When SbPoI [R3m] is calculated with HSE06+D3, the energy relative to competing phases is 14 meV per atom. We ran r²SCAN on Si3P2 [C2/m] and found that its energy relative to competing phases is 38 meV per atom. When sodium hafnium phosphide (NaHf3P4) [R-3m] is calculated with r²SCAN, the energy relative to competing phases is 21 meV per atom and the DOS at the Fermi level is 0.23 per eV per atom. We ran r²SCAN on TiOF2 (titanium oxydifluoride) [Pm] and found that its energy relative to competing phases is 34 meV per atom.